Simulation summary

At the DFT (r2SCAN) level, Pd4CuGaAs (P4/mmm) shows a calculated bandgap of 0.0 eV. According to hybrid DFT (HSE06), BAsS3 (P2_13, no. 198) has a calculated smallest valence-to-conduction band separation at the same k-point of 3.35 eV.